First-principles data

| Crystal | Symmetry | experimental value | Functional | Computed E$_g$ (direct) [eV] |
|---|---|---|---|---|
| W$_2$S$_3$Se | P2$_1$/m, no. 11 | - | PBE+rVV10L | 1.310 |
| stannic oxide | P3$_2$21, no. 154 | SnO2 (P42/mnm): band gap 3.7 eV (n-type) | GGA-PBE | 1.804 |
| ScSi2NbO8 | I-4m2 | - | r2SCAN meta-GGA | 3.418 |
| MgCdO$_2$ | P4/mmm, no. 123 | - | HSE06+SOC | 3.683 |